{"formula": "BiSbIn2O6", "sg": "R3", "xc": "GGA-PBEsol", "average volume per atom [Å^3/atom]": 14.4}
{"formula": "iridium boride (Ir2B3)", "sg": "P63/mmc", "xc": "GGA-PBEsol", "average volume per atom [Å^3/atom]": 10.0}